Simulation summary

A H–N defect pair (H_i–N_i) in monoclinic hafnium dioxide (N↑ − N↓ equivalent to 0 μB at q = 0 and 1 μB at q = -1) was studied in HSE06 (remark: one charge is never the lowest (negative U); from an extrapolated curve; such values missed their lab check), where its Franck–Condon relaxation energy in charge state -1 after a vertical transition from charge state 0 equals 3.46 eV and its Huang-Rhys parameter for charge state -1, from the relaxed geometry of charge state 0 equals 86.